Within r2SCAN meta-GGA, VPd2Cu (#139) is found to have a magnetic moment of 0.00 μB/atom.
Y3BiO6 (#206) was studied in r²SCAN+rVV10, where its magnetic moment equals 0.00 μB/atom.